## Ru3Mo [P-6m2]
r²SCAN results
Mo 4d orbital occupancy per atom: 5.1
centre of gravity of the occupied Mo 4d states with respect to the Fermi energy: -2.64 eV
Ru 4d orbital occupancy per atom: 7.2
centre of gravity of the occupied Ru 4d states with respect to the Fermi energy: -3.03 eV

## MnZr6Se2 [P-62m]
r²SCAN results
Zr 4d orbital occupancy per atom: 3.2
centre of gravity of the occupied Zr 4d states with respect to the Fermi energy: -1.82 eV
Mn 3d orbital occupancy per atom: 5.8
centre of gravity of the occupied Mn 3d states with respect to the Fermi energy: -2.27 eV
Se 4p orbital occupancy per atom: 4.4
centre of gravity of the occupied Se 4p states with respect to the Fermi energy: -5.58 eV

## Pd3CuAl [Cmcm]
r²SCAN results
Pd 4d orbital occupancy per atom: 9.4
centre of gravity of the occupied Pd 4d states with respect to the Fermi energy: -3.18 eV
Cu 3d orbital occupancy per atom: 9.7
centre of gravity of the occupied Cu 3d states with respect to the Fermi energy: -2.56 eV
Al 3p orbital occupancy per atom: 2.1
centre of gravity of the occupied Al 3p states with respect to the Fermi energy: -4.19 eV

## NbAgFr2S4 [Fddd]
r²SCAN+rVV10 results
Ag 4d orbital occupancy per atom: 9.8
centroid of the occupied Ag 4d PDOS (E_VBM = 0): -3.37 eV
Nb 4d orbital occupancy per atom: 3.9
S 3p orbital occupancy per atom: 4.8
centroid of the occupied S 3p PDOS (E_VBM = 0): -1.90 eV

## AlPTe4 [P-42c]
r²SCAN+rVV10 results
Te 5p orbital occupancy per atom: 4.2
centroid of the occupied Te 5p PDOS (E_VBM = 0): -2.37 eV

## PdAg2Zn3 [Cmmm]
r²SCAN results
Pd 4d orbital occupancy per atom: 9.6
centre of gravity of the occupied Pd 4d states with respect to the Fermi energy: -3.25 eV
Ag 4d orbital occupancy per atom: 9.9
centre of gravity of the occupied Ag 4d states with respect to the Fermi energy: -5.40 eV
Zn 3d orbital occupancy per atom: 10
centre of gravity of the occupied Zn 3d states with respect to the Fermi energy: -7.69 eV

## U2NiRbS4 [Cmcm]
r²SCAN results
Rb 4p orbital occupancy per atom: 6.0
centre of gravity of the occupied Rb 4p states with respect to the Fermi energy: -11.70 eV
Ni 3d orbital occupancy per atom: 8.9
centre of gravity of the occupied Ni 3d states with respect to the Fermi energy: -1.49 eV
U 6d orbital occupancy per atom: 2.4
U 5f orbital occupancy per atom: 3.0

## La2RhIr [P21/m]
r²SCAN results
Ir 5d orbital occupancy per atom: 8.1
centre of gravity of the occupied Ir 5d states with respect to the Fermi energy: -2.15 eV